* tetragonal Zn2GaPN4 [I-4]: r²SCAN constant-volume specific heat (Cv, 298 K) 0.461 J g⁻¹ K⁻¹
* orthorhombic CsReO4: r²SCAN constant-volume specific heat (Cv, 298 K) 0.300 J g⁻¹ K⁻¹
* monoclinic LiSrBO3 [P2_1/c]: r²SCAN constant-volume specific heat (Cv, 298 K) 0.661 J g⁻¹ K⁻¹
* Li(NH3)I [Cmc21]: r²SCAN+rVV10 constant-volume specific heat (Cv, 298 K) 0.591 J g⁻¹ K⁻¹
* orthorhombic Y2HfO5 [Pnma]: r²SCAN constant-volume specific heat (Cv, 298 K) 0.361 J g⁻¹ K⁻¹
* SrMg5Sb4 [P-3m1]: r²SCAN+rVV10 constant-volume specific heat (Cv, 298 K) 0.340 J g⁻¹ K⁻¹
* Sr6TeSe5 [C2/m]: r²SCAN+rVV10 constant-volume specific heat (Cv, 298 K) 0.278 J g⁻¹ K⁻¹
* beta-HfB2O5: r²SCAN constant-volume specific heat (Cv, 298 K) 0.389 J g⁻¹ K⁻¹